Calculated properties

r²SCAN run on interstitial H near the interface of SiO2 on the polar faces of 4H-SiC (model 3), 1.4 Å into the amorphous SiO2 from interface 1, the Si face, (0001), of 4H-SiC against SiO2, bonded to 1 C at charge +1, bonded to 1 C at charge -1 (remark: one site in one model; its rebonding leaves an atom further out short of a bond; the same calculation in HSE06 missed its lab check) finished: defect effective U parameter centered on charge state 0 = 1.02 eV